Calculated properties

Au3TaS4 (space group P-43m, cubic) by hybrid DFT (HSE06) -> volume 26.5 A^3/atom
Hf3TaAl2C2 (space group P3m1, trigonal), zirconium-for-hafnium substitution (site 2 of 3), 1 in 12 by r2SCAN+SOC -> density of states within about 0.4 eV of the Fermi energy 0.308 states/eV per atom
RbAg3Se2 (space group C2/m), neutral Se interstitial, 36-atom cell by DFT-PBEsol -> density of states within about 0.4 eV of the Fermi energy 0.115 states/eV per atom
Ag5Al3, (100) film, about 9 Å thick ({103} on the underlying tetragonal axes) by hybrid DFT (HSE06) -> density of states within about 0.2 eV of the Fermi energy 0.277 states/eV per atom